Relaxed structures from a DFT study of these cases:
- an N vacancy with added 2 H near the interface of Al2O3 on Al0.25Ga0.75N(0001)
- an N vacancy near the interface of Al2O3 on Al0.25Ga0.75N(0001)

They can include metastable forms and reference structures, such as a clean host or a free molecule. Learned potentials proposed many of the starting structures, and made any amorphous part.

A periodic cell (Al71Ga56H6N74O79, charge +3), relaxed in r2SCAN:
286
Lattice="11.4785 0 0 -0.4415 11.47 0 -0.3357 -0.4538 23.5157" pbc="T T T"
N 3.505 0.901 0.01
N 5.599 3.183 0.042
N 2.548 3.995 0.087
N 7.882 5.497 0.093
N 0.819 10.095 0.081
N 0.373 1.682 0.214
N 8.755 2.402 0.183
N 10.977 4.785 0.178
N 4.73 6.295 0.235
N 6.938 8.599 0.2
N 6.551 0.166 0.331
N 1.753 7.077 0.287
N 10.066 7.843 0.335
N 3.957 9.329 0.271
N 9.132 10.936 0.327
Al 5.191 1.454 0.732
Ga 2.194 2.184 0.723
Ga 7.383 3.724 0.713
Ga 10.499 2.994 0.795
Ga 4.331 4.468 0.768
Ga 1.258 5.251 0.823
Ga 9.596 6.009 0.846
Ga 6.565 6.768 0.796
Ga 2.58 10.628 0.768
Ga 10.97 11.337 0.817
Al 8.299 0.718 0.895
Al 3.499 7.575 0.865
Ga 0.375 8.351 0.862
Ga 8.687 9.101 0.901
Al 5.678 9.836 0.869
N 5.181 1.385 2.684
N 2.163 2.16 2.71
N 10.525 2.957 2.737
N 7.411 3.717 2.702
N 4.326 4.478 2.728
N 2.564 10.662 2.737
N 8.251 0.673 2.774
N 1.257 5.291 2.771
N 9.626 6.004 2.791
N 6.537 6.787 2.751
N 3.407 7.548 2.75
N 0.405 8.291 2.803
N 8.736 9.082 2.822
N 5.671 9.881 2.758
N 10.956 11.359 2.762
Al 6.516 0.167 3.338
Al 3.453 0.922 3.335
Ga 5.651 3.188 3.316
Ga 2.562 3.968 3.343
Ga 3.884 9.349 3.344
Ga 0.372 1.681 3.354
Ga 8.743 2.461 3.368
Ga 10.965 4.736 3.392
Ga 7.844 5.492 3.371
Ga 4.765 6.272 3.353
Al 1.693 7.032 3.383
Ga 10.079 7.799 3.389
Ga 6.963 8.568 3.408
Ga 0.813 10.098 3.388
Ga 9.17 10.878 3.398
N 6.534 0.15 5.248
N 3.414 0.875 5.288
N 0.31 1.695 5.322
N 8.787 2.453 5.332
N 5.66 3.203 5.284
N 2.554 3.963 5.304
N 7.819 5.522 5.329
N 4.803 6.289 5.318
N 1.671 7.012 5.286
N 10.039 7.814 5.344
N 3.852 9.355 5.306
N 0.825 10.096 5.343
N 10.936 4.681 5.356
N 6.991 8.539 5.368
N 9.175 10.814 5.359
Ga 8.296 0.657 5.929
Ga 5.218 1.421 5.853
Ga 2.079 2.192 5.887
Ga 7.431 3.716 5.927
Ga 4.332 4.488 5.888
Ga 9.613 6.001 5.922
Al 6.536 6.781 5.914
Ga 3.436 7.548 5.912
Ga 0.347 8.295 5.933
Al 8.736 9.056 5.929
Ga 5.641 9.84 5.916
Al 2.55 10.577 5.876
Ga 11.391 -0.115 5.952
Al 10.505 2.936 5.952
Ga 1.225 5.236 5.951
N 4.282 4.46 7.839
N 6.534 6.773 7.811
N 8.746 9.054 7.83
N 2.562 10.564 7.817
N -0.056 -0.097 7.922
N 8.281 0.673 7.905
N 5.187 1.43 7.85
N 2.056 2.198 7.927
N 10.504 2.865 7.872
N 7.451 3.667 7.895
N 1.258 5.184 7.937
N 9.624 5.973 7.872
N 3.433 7.589 7.876
N 0.351 8.276 7.892
N 5.578 9.85 7.885
Ga 3.406 0.902 8.128
Ga 5.645 3.223 8.443
Ga 4.76 6.267 8.415
Ga 6.959 8.579 8.443
Ga 6.505 0.159 8.499
Al 0.319 1.638 8.53
Al 8.758 2.413 8.478
Al 2.587 3.947 8.471
Ga 10.911 4.682 8.507
Ga 7.849 5.497 8.475
Ga 1.68 7.011 8.502
Ga 10.054 7.753 8.5
Al 3.852 9.335 8.461
Ga 0.795 10.046 8.523
Ga 9.187 10.832 8.478
N 4.757 6.23 10.344
N 8.792 2.411 10.383
N 5.627 3.252 10.387
N 2.675 3.911 10.382
N 7.818 5.514 10.438
N 6.907 8.66 10.386
N 3.812 9.379 10.365
N 9.199 10.809 10.426
N 6.422 0.176 10.487
N 0.316 1.604 10.48
N 10.882 4.643 10.488
N 1.691 6.969 10.484
N 10.044 7.71 10.45
N 0.844 9.977 10.498
H 3.205 0.882 10.656
Ga 7.447 3.708 10.941
Ga 1.235 5.143 10.897
Al 4.388 4.52 11.015
Ga 6.486 6.826 10.972
Ga 3.485 7.519 10.989
Ga 8.72 9.039 11.013
Al 5.557 9.856 10.979
Ga 8.319 0.619 11.061
Ga 2.054 2.215 11.057
Al 10.484 2.882 11.068
Ga -0.532 11.204 11.144
Ga 5.409 1.589 11.237
Ga 9.554 5.965 11.19
Ga 0.303 8.153 11.154
Al 2.484 10.326 11.246
H 8.309 0.499 12.594
O 1.174 4.904 12.726
O 5.195 9.874 12.684
O 7.313 3.255 12.755
O 4.755 4.736 12.77
O 6.516 7.266 12.751
O 3.825 7.48 12.806
O 8.987 8.818 12.828
O 4.659 2.019 12.87
O 1.904 2.31 12.878
O 10.46 2.927 12.901
O -0.346 10.493 12.901
O 9.032 6.015 13.042
O 0.183 7.696 13.029
O 2.502 10.76 12.981
H 6.794 -0.172 13.523
Al 8.071 7.516 13.576
Al 8.795 2.852 13.748
Al 5.651 3.342 13.693
Al 0.614 3.461 13.681
Al 5.267 8.338 13.72
Al 4.031 6.018 13.808
Al 0.866 6.259 13.819
Al 4.14 10.911 13.912
Al 10.474 8.982 13.969
O 6.203 0.301 14.13
Al 0.956 10.831 14.067
Al 3.087 2.298 14.252
O 8.768 1.275 14.575
O 2.444 6.087 14.644
O -0.215 5.115 14.748
O 6.948 8.561 14.73
Al 9.396 5.661 14.825
O 4.209 3.588 14.927
O 4.353 9.486 14.932
O 0.542 0.626 14.965
O 3.674 0.724 15.046
O 8.981 3.962 15.044
O 5.046 6.836 14.971
O 9.633 7.543 14.993
O 6.702 2.886 15.124
O 0.66 9.388 15.066
O 9.463 10.171 15.069
Al 10.239 0.42 15.198
O 1.557 2.956 15.159
Al 7.133 1.105 15.397
O 7.514 5.891 15.52
Al 7.989 9.562 15.801
Al 6.49 7.272 16.035
Al 7.476 4.174 16.169
Al 0.744 1.913 16.446
Al 2.477 6.463 16.366
O 7.309 11.044 16.377
O 10.424 1.491 16.579
Al -0.081 5.092 16.567
Al 4.097 9.119 16.601
Al 4.291 0.837 16.735
Al 4.319 3.925 16.675
O 0.753 6.638 16.693
O 2.653 8.165 16.656
Al 0.928 8.802 16.744
O 9.76 5.756 16.812
O 6.045 1.191 16.877
Al 9.576 7.535 16.962
O 7.941 8.21 16.958
O 0.235 3.554 17.343
O 5.935 4.451 17.268
O 3.187 5.176 17.32
O 5.338 7.998 17.267
O 10.702 8.848 17.31
O 3.82 2.4 17.415
O 3.93 10.671 17.439
O 8.532 3.755 17.629
O 1.582 1.07 17.725
Al 9.575 2.373 17.822
Al 7.131 0.264 17.887
O 1.512 9.664 18.326
O 8.502 1.111 18.519
Al 9.079 5.277 18.586
O 9.667 7.11 18.867
Al 1.567 -0.153 18.978
Al 5.079 7.601 18.982
Al 10.302 9.294 18.992
Al 5.95 4.598 19.097
O 5.925 10.734 19.113
Al 3.505 2.323 19.197
Al 0.345 3.426 19.239
O 8.696 10.078 19.217
O -0.609 10.986 19.185
O 10.603 2.136 19.267
O 2.191 3.582 19.312
O 10.748 4.899 19.255
Al 2.918 5.279 19.273
O 4.665 5.921 19.3
O 1.644 6.565 19.321
O 3.74 8.719 19.328
Al 4.117 10.543 19.323
O 3.424 0.514 19.475
Al 9.868 0.453 19.524
O 7.575 5.132 19.609
Al 1.928 8.359 19.554
O 5 3.198 19.66
Al -0.223 6.599 19.709
Al 7.137 9.626 19.745
O 6.515 8.036 19.825
O 0.081 8.419 19.978
O 1.612 -0.386 20.992
O 0.519 3.555 21.171
O 3.055 5.088 21.187
O 3.995 10.522 21.229
O 9.357 0.581 21.259
O 6.775 1.964 21.279
O 3.407 2.214 21.315
O 10.756 6.224 21.429
O 2.035 8.552 21.371
Al 5.341 2.883 21.53
O 8.978 3.775 21.476
O 5.838 4.723 21.484
O 7.254 9.709 21.51
Al 3.169 0.358 21.561
Al 7.631 5.075 21.566
O 8.023 6.866 21.626
O 4.839 7.564 21.611
O 10.03 9.21 21.64
Al 2.226 3.585 21.708
Al 0.478 9.522 21.652
Al 8.386 2.051 21.814
Al 10.612 4.437 21.827
Al 6.637 8.018 21.776
Al 4.488 5.829 21.893
Al 3.663 8.901 21.922
Al 9.635 7.467 22.026
Al 8.774 10.434 22.018
H 0.019 1.208 22.708
H 6.252 -0.307 22.821
H 1.4 6.649 22.782

A periodic cell (Al71Ga56H6N74O79, charge +1), relaxed in r2SCAN:
286
Lattice="11.4785 0 0 -0.4415 11.47 0 -0.3357 -0.4538 23.5157" pbc="T T T"
N 3.5 0.907 -0.002
N 5.594 3.19 0.032
N 2.543 4.002 0.076
N 7.878 5.503 0.086
N 0.813 10.103 0.07
N 0.367 1.689 0.203
N 8.749 2.408 0.176
N 10.975 4.791 0.168
N 4.725 6.304 0.229
N 6.933 8.609 0.196
N 6.546 0.173 0.322
N 1.75 7.087 0.282
N 10.063 7.851 0.323
N 3.956 9.339 0.263
N 9.127 10.945 0.316
Al 5.185 1.46 0.729
Ga 2.189 2.191 0.72
Ga 7.375 3.73 0.716
Ga 10.495 2.999 0.794
Ga 4.326 4.475 0.768
Ga 1.256 5.26 0.82
Ga 9.595 6.017 0.843
Ga 6.56 6.775 0.797
Ga 2.575 10.636 0.766
Ga 10.966 11.344 0.818
Al 8.292 0.724 0.895
Al 3.497 7.586 0.867
Ga 0.371 8.362 0.863
Ga 8.685 9.11 0.898
Al 5.673 9.846 0.875
N 5.175 1.393 2.667
N 2.157 2.17 2.692
N 10.519 2.965 2.728
N 7.401 3.723 2.696
N 4.322 4.485 2.719
N 6.532 6.795 2.745
N 3.403 7.562 2.747
N 2.558 10.671 2.721
N 8.242 0.679 2.769
N 1.252 5.303 2.762
N 9.62 6.014 2.783
N 0.401 8.306 2.799
N 8.732 9.089 2.814
N 5.663 9.892 2.758
N 10.953 11.365 2.756
Al 3.446 0.932 3.337
Ga 5.64 3.187 3.331
Ga 2.556 3.973 3.348
Al 6.502 0.181 3.354
Ga 0.37 1.69 3.361
Ga 8.735 2.469 3.371
Ga 10.959 4.745 3.392
Ga 7.837 5.498 3.376
Ga 4.758 6.28 3.358
Al 1.688 7.044 3.386
Ga 10.077 7.809 3.397
Ga 6.957 8.578 3.414
Ga 3.871 9.367 3.366
Ga 0.818 10.113 3.407
Ga 9.166 10.887 3.404
N 3.402 0.889 5.248
N 6.513 0.167 5.255
N 0.305 1.704 5.31
N 8.777 2.462 5.322
N 5.644 3.194 5.286
N 2.547 3.972 5.29
N 10.927 4.692 5.345
N 7.811 5.525 5.325
N 4.796 6.301 5.311
N 1.663 7.027 5.278
N 10.039 7.825 5.344
N 3.835 9.381 5.318
N 6.987 8.546 5.362
N 0.836 10.115 5.352
N 9.169 10.821 5.352
Ga 8.281 0.664 5.932
Ga 5.16 1.413 5.924
Ga 2.093 2.184 5.927
Al 10.499 2.942 5.947
Ga 7.41 3.714 5.937
Ga 4.325 4.49 5.892
Ga 1.221 5.245 5.948
Ga 9.606 6.01 5.93
Al 6.529 6.788 5.918
Ga 3.427 7.566 5.919
Al 8.731 9.066 5.936
Ga 5.632 9.853 5.929
Al 2.555 10.638 5.948
Ga 11.391 -0.103 5.96
Ga 0.352 8.317 5.952
N 4.279 4.464 7.829
N 6.53 6.773 7.806
N 8.744 9.058 7.828
N -0.056 -0.093 7.916
N 8.282 0.676 7.888
N 5.132 1.414 7.88
N 2.021 2.24 7.872
N 10.48 2.881 7.855
N 7.43 3.665 7.895
N 1.241 5.213 7.917
N 9.613 5.984 7.872
N 3.427 7.595 7.868
N 0.353 8.3 7.905
N 5.581 9.845 7.881
N 2.576 10.622 7.859
Al 2.567 3.964 8.447
Ga 4.753 6.266 8.414
Ga 6.956 8.58 8.449
Ga 6.493 0.169 8.506
Al 0.313 1.658 8.504
Al 8.745 2.414 8.474
Ga 5.618 3.19 8.466
Ga 10.905 4.69 8.502
Ga 7.836 5.49 8.481
Ga 1.676 7.024 8.516
Ga 10.058 7.766 8.507
Al 3.842 9.351 8.47
Ga 9.192 10.841 8.482
Ga 3.341 0.967 8.611
Ga 0.835 10.077 8.553
N 2.662 3.95 10.346
N 4.766 6.205 10.333
N 0.303 1.611 10.442
N 8.79 2.409 10.371
N 5.6 3.176 10.413
N 7.811 5.482 10.438
N 6.925 8.63 10.387
N 3.843 9.31 10.359
N 9.227 10.799 10.422
N 6.502 0.145 10.463
N 10.875 4.643 10.481
N 1.688 6.959 10.495
N 10.061 7.712 10.455
N 0.916 10.002 10.535
Ga 2.209 2.071 10.809
Ga 7.412 3.657 10.937
Ga 1.239 5.119 10.89
Ga 8.32 0.608 11.043
Al 10.491 2.865 11.025
Al 4.379 4.488 10.994
Ga 6.484 6.802 10.966
Ga 3.494 7.493 10.989
Ga 8.732 9.039 11.004
Al 5.574 9.845 10.966
Ga -0.496 11.216 11.128
Ga 5.217 1.434 11.201
Ga 9.548 5.959 11.177
Ga 0.332 8.179 11.159
Al 2.606 10.365 11.296
H 4.209 0.146 11.557
H 8.368 0.52 12.581
O 2.016 2.198 12.722
O 1.162 4.831 12.732
O 4.779 4.762 12.739
O 5.218 9.809 12.681
O 7.372 3.317 12.778
O 6.5 7.224 12.754
O 3.808 7.432 12.819
O 8.96 8.811 12.827
O 4.702 2.113 12.925
O 10.504 2.874 12.878
O -0.383 10.467 12.902
O 9.026 6.023 13.039
O 0.165 7.668 13.019
O 2.452 10.593 13.095
H 6.809 -0.178 13.484
Al 0.741 3.251 13.496
Al 8.049 7.506 13.562
Al 8.846 2.864 13.736
Al 5.704 3.403 13.665
Al 5.249 8.291 13.706
Al 4.009 5.964 13.825
Al 0.844 6.215 13.787
Al 4.14 10.863 13.873
Al 10.446 8.962 13.959
O 6.207 0.28 14.09
Al 3.214 2.282 14.12
Al 0.927 10.761 14.07
O 8.768 1.292 14.581
O 2.408 6.076 14.652
O 6.93 8.528 14.73
O -0.267 5.265 14.796
Al 9.397 5.678 14.812
O 4.211 3.68 14.907
O 4.379 9.467 14.934
O 0.54 0.594 14.952
O 3.729 0.732 15.014
O 1.595 2.901 15.04
O 8.998 3.97 15.049
O 5.021 6.8 14.99
O 9.578 7.563 15.011
O 6.692 2.898 15.132
O 0.596 9.336 15.085
O 9.438 10.172 15.066
Al 10.236 0.414 15.181
Al 7.118 1.111 15.356
O 7.506 5.884 15.532
Al 7.967 9.547 15.778
Al 6.467 7.257 16.03
Al 7.485 4.171 16.162
Al 0.772 1.921 16.377
Al 2.47 6.47 16.361
O 7.285 11.03 16.351
O 10.445 1.512 16.548
Al -0.098 5.14 16.568
O 2.65 8.173 16.645
Al 4.092 9.124 16.591
Al 4.305 0.847 16.694
Al 4.322 3.947 16.652
Al 0.898 8.746 16.748
O 0.759 6.672 16.789
O 6.052 1.199 16.863
O 9.735 5.779 16.858
Al 9.536 7.552 16.966
O 7.906 8.224 16.978
O 0.279 3.585 17.298
O 5.936 4.458 17.275
O 3.189 5.191 17.328
O 5.322 7.997 17.269
O 10.673 8.849 17.329
O 3.828 2.409 17.39
O 3.927 10.683 17.428
O 8.533 3.752 17.633
O 1.575 1.086 17.701
Al 9.576 2.367 17.787
Al 7.133 0.258 17.856
O 1.503 9.657 18.32
O 8.511 1.1 18.487
Al 9.078 5.283 18.586
Al 1.561 -0.15 18.942
O 9.656 7.131 18.91
Al 5.074 7.607 18.979
Al 10.289 9.285 19.009
Al 5.948 4.602 19.092
O 5.923 10.746 19.1
O 10.606 2.146 19.234
Al 3.505 2.327 19.166
Al 0.354 3.432 19.195
O 10.758 4.905 19.24
O 8.691 10.088 19.231
O -0.612 10.986 19.178
O 2.196 3.585 19.301
Al 2.922 5.285 19.267
O 4.667 5.928 19.309
O 3.739 8.731 19.328
Al 4.112 10.556 19.305
O 1.653 6.571 19.355
O 3.413 0.522 19.461
Al 9.869 0.46 19.509
O 7.573 5.135 19.611
Al 1.929 8.368 19.556
O 4.995 3.202 19.655
Al -0.219 6.604 19.707
Al 7.127 9.636 19.739
O 6.508 8.046 19.825
O 0.087 8.425 19.988
O 1.607 -0.378 20.985
O 9.355 0.594 21.245
O 0.519 3.555 21.153
O 3.059 5.084 21.183
O 3.995 10.536 21.216
O 6.772 1.974 21.269
O 3.407 2.217 21.31
O 10.753 6.224 21.425
O 2.04 8.567 21.372
Al 5.333 2.887 21.526
O 8.978 3.78 21.468
O 5.835 4.727 21.481
O 7.243 9.722 21.506
Al 3.162 0.366 21.552
Al 7.627 5.081 21.565
O 8.016 6.873 21.623
O 4.835 7.571 21.608
O 10.019 9.218 21.627
Al 0.478 9.531 21.647
Al 2.223 3.585 21.699
Al 8.382 2.059 21.812
Al 10.616 4.436 21.818
Al 6.632 8.028 21.776
Al 4.486 5.834 21.889
Al 3.666 8.916 21.918
Al 9.632 7.471 22.015
Al 8.768 10.445 22.008
H 0.013 1.212 22.697
H 6.248 -0.305 22.812
H 1.398 6.662 22.777

A periodic cell (Al71Ga56H6N74O79, charge +3), relaxed in r2SCAN:
286
Lattice="11.4785 0 0 -0.4415 11.47 0 -0.3357 -0.4538 23.5157" pbc="T T T"
N 3.479 0.888 0.02
N 5.566 3.172 0.031
N 2.515 3.991 0.081
N 7.838 5.487 0.074
N 0.788 10.084 0.073
N 0.347 1.676 0.207
N 8.718 2.4 0.169
N 10.948 4.775 0.171
N 4.703 6.288 0.225
N 6.912 8.59 0.192
N 6.529 0.162 0.323
N 1.73 7.072 0.28
N 10.037 7.832 0.319
N 3.939 9.328 0.266
N 9.107 10.922 0.323
Al 5.167 1.449 0.731
Ga 2.17 2.179 0.723
Ga 7.341 3.714 0.704
Ga 10.468 2.983 0.785
Ga 4.304 4.457 0.759
Ga 1.232 5.246 0.818
Ga 9.561 5.998 0.831
Ga 6.535 6.762 0.792
Ga 2.556 10.62 0.769
Ga 10.945 11.332 0.811
Al 8.277 0.713 0.888
Al 3.478 7.572 0.859
Ga 0.348 8.34 0.853
Ga 8.663 9.09 0.896
Al 5.66 9.833 0.867
N 5.171 1.382 2.678
N 2.153 2.16 2.705
N 10.513 2.955 2.726
N 7.398 3.715 2.694
N 4.314 4.476 2.719
N 6.527 6.785 2.745
N 3.399 7.546 2.743
N 2.553 10.656 2.734
N 8.244 0.673 2.765
N 1.245 5.29 2.765
N 9.613 6.001 2.776
N 0.395 8.289 2.793
N 8.729 9.08 2.815
N 5.665 9.88 2.753
N 10.947 11.358 2.753
Al 6.51 0.17 3.334
Al 3.445 0.92 3.333
Ga 0.364 1.681 3.348
Ga 5.639 3.185 3.313
Ga 2.553 3.967 3.341
Ga 4.756 6.267 3.348
Ga 3.878 9.347 3.341
Ga 8.732 2.462 3.362
Ga 10.955 4.734 3.381
Ga 7.834 5.489 3.364
Al 1.686 7.032 3.376
Ga 10.071 7.796 3.381
Ga 6.959 8.567 3.403
Ga 0.803 10.097 3.385
Ga 9.165 10.879 3.391
N 6.545 0.16 5.239
N 3.416 0.875 5.276
N 0.317 1.702 5.312
N 8.794 2.459 5.326
N 5.662 3.202 5.276
N 2.561 3.968 5.301
N 10.944 4.687 5.346
N 7.828 5.524 5.321
N 4.813 6.287 5.314
N 1.679 7.017 5.279
N 10.05 7.819 5.336
N 3.866 9.355 5.3
N 0.829 10.1 5.337
N 7.009 8.544 5.361
N 9.188 10.822 5.351
Ga -0.075 -0.102 5.948
Ga 8.307 0.662 5.923
Ga 5.217 1.419 5.861
Ga 2.09 2.194 5.893
Al 10.515 2.942 5.942
Ga 7.43 3.717 5.919
Ga 4.341 4.484 5.891
Ga 1.234 5.241 5.943
Ga 9.624 6.008 5.91
Al 6.548 6.787 5.9
Ga 3.448 7.547 5.903
Ga 0.359 8.301 5.928
Al 8.756 9.068 5.924
Ga 5.661 9.851 5.901
Al 2.56 10.578 5.874
N 5.192 1.422 7.837
N 4.302 4.456 7.848
N 6.562 6.787 7.796
N 8.795 9.079 7.83
N 2.585 10.543 7.797
N -0.022 -0.07 7.926
N 8.322 0.686 7.895
N 2.068 2.216 7.915
N 10.528 2.884 7.867
N 7.461 3.677 7.884
N 1.276 5.202 7.935
N 9.652 5.992 7.86
N 3.464 7.581 7.871
N 0.378 8.285 7.892
N 5.629 9.866 7.862
Ga 3.403 0.89 8.181
Ga 7.876 5.509 8.444
Ga 4.798 6.261 8.402
Ga 7.005 8.596 8.417
Al 3.913 9.331 8.416
Ga 6.539 0.188 8.506
Al 0.344 1.668 8.535
Al 8.778 2.432 8.455
Ga 5.66 3.196 8.467
Al 2.599 3.958 8.46
Ga 10.932 4.699 8.496
Ga 1.708 7.022 8.499
Ga 10.087 7.766 8.499
Ga 0.815 10.059 8.512
Ga 9.232 10.861 8.493
O 3.263 0.738 10.257
N 8.817 2.457 10.349
N 4.821 6.231 10.338
N 3.945 9.366 10.325
H 4.198 0.974 10.404
N 5.667 3.235 10.403
N 2.683 3.959 10.398
N 7.881 5.553 10.405
N 7.004 8.671 10.36
N 6.525 0.21 10.469
N 0.347 1.663 10.536
N 10.907 4.674 10.483
N 1.736 6.994 10.505
N 10.112 7.739 10.459
N 0.897 10.009 10.516
N 9.306 10.856 10.461
Ga 7.474 3.76 10.88
Ga 1.242 5.18 10.911
Ga 6.556 6.85 10.933
Ga 3.553 7.544 10.935
Al 5.692 9.895 10.943
Ga 8.391 0.651 11.04
Al 4.434 4.514 10.976
Ga 8.802 9.082 10.995
Al 2.618 10.452 10.98
Ga 2.067 2.29 11.06
Al 10.472 2.925 11.061
Ga 0.011 -0.216 11.25
Ga 9.592 6.003 11.181
Ga 0.371 8.212 11.161
Ga 5.763 1.659 11.644
H 8.367 0.704 12.579
H 3.053 0.53 12.733
O 7.304 3.432 12.736
O 6.647 7.254 12.723
O 5.517 9.855 12.692
O 2.951 10.996 12.676
O 2.522 1.861 12.769
O 4.658 4.678 12.776
O 1.034 4.92 12.768
O 3.917 7.493 12.752
O 9.102 8.949 12.829
O 10.309 3.004 12.904
O 9.114 6.096 13.059
O 0.239 7.834 13.067
O -0.12 10.698 13.069
Al 8.189 7.629 13.549
Al 5.604 3.342 13.655
Al 5.39 8.254 13.661
Al 4.406 10.737 13.741
Al 8.647 2.888 13.783
Al 0.124 3.809 13.849
Al 4.003 6.046 13.762
Al 0.852 6.373 13.818
Al 10.547 9.15 14.018
Al 2.703 2.299 14.455
Al 0.915 11.111 14.538
O 8.535 1.302 14.611
O 2.427 6.143 14.618
O 6.961 8.541 14.723
O 5.385 0.561 14.777
O -0.286 5.3 14.821
O 4.346 9.358 14.809
O 4.095 3.37 14.859
Al 9.313 5.74 14.879
O 5.089 6.758 14.914
O 1.184 3.004 14.992
O 9.598 7.628 15.019
O 2.837 0.619 15.145
O 6.657 2.983 15.079
O 9.004 3.993 15.064
O 9.369 10.233 15.123
O 0.621 9.5 15.205
O 0.213 0.724 15.254
Al 9.944 0.491 15.378
Al 6.919 1.157 15.449
O 7.515 5.899 15.556
Al 7.898 9.591 15.824
Al 6.472 7.261 16.022
Al 7.424 4.207 16.188
Al 4.367 0.781 16.381
Al 2.456 6.484 16.364
O 7.154 11.066 16.382
Al 4.086 9.119 16.512
Al 0.464 1.973 16.59
Al 4.276 3.864 16.613
O 10.116 1.606 16.73
Al -0.152 5.204 16.689
O 0.736 6.714 16.729
O 2.633 8.189 16.653
Al 0.901 8.816 16.833
O 9.692 5.846 16.86
O 6.045 1.393 17.036
Al 9.521 7.622 16.977
O 7.876 8.247 16.986
O 3.69 2.291 17.186
O 5.858 4.446 17.227
O 3.145 5.133 17.234
O 5.293 7.982 17.213
O 0.217 3.633 17.322
O 3.95 10.698 17.296
O 10.667 8.882 17.381
O 8.43 3.851 17.665
Al 7.018 0.295 17.935
O 1.324 1.323 18.019
Al 9.299 2.414 18.014
O 1.498 9.73 18.357
Al 9.01 5.364 18.627
O 8.346 1.1 18.683
O 9.621 7.177 18.938
Al 5.037 7.607 18.942
Al 3.354 2.269 18.956
Al 1.483 -0.107 19.07
Al 5.862 4.578 19.08
Al 10.218 9.263 19.08
O 5.83 10.704 19.104
Al 0.304 3.389 19.214
O 10.727 4.94 19.188
O 4.603 5.929 19.249
O 8.619 10.087 19.214
Al 4.027 10.558 19.242
O 10.448 2.198 19.336
O 2.149 3.6 19.266
Al 2.886 5.264 19.276
O 1.631 6.577 19.311
O 3.705 8.731 19.279
O -0.682 10.97 19.251
O 3.341 0.509 19.416
O 4.847 3.176 19.545
Al 9.796 0.443 19.563
O 7.488 5.156 19.608
Al 1.916 8.376 19.564
Al -0.231 6.608 19.727
Al 7.06 9.629 19.742
O 6.47 8.026 19.801
O 0.083 8.423 19.994
O 1.569 -0.366 21.02
O 0.488 3.554 21.142
O 6.719 2.005 21.23
O 3.011 5.08 21.178
O 3.939 10.535 21.192
O 9.3 0.569 21.291
O 3.378 2.199 21.36
O 5.758 4.691 21.425
O 10.722 6.205 21.421
O 2.024 8.563 21.373
Al 5.236 2.852 21.471
O 8.933 3.78 21.457
O 7.196 9.699 21.507
Al 3.14 0.367 21.578
Al 7.562 5.056 21.556
O 7.977 6.849 21.615
O 4.799 7.558 21.596
O 9.974 9.193 21.597
Al 2.197 3.565 21.7
Al 0.456 9.518 21.657
Al 8.325 2.052 21.803
Al 10.576 4.418 21.826
Al 6.596 8.003 21.766
Al 4.44 5.822 21.888
Al 3.648 8.921 21.919
Al 9.59 7.446 22.012
Al 8.722 10.415 22.02
H -0.003 1.198 22.701
H 6.227 -0.314 22.812
H 1.381 6.641 22.775
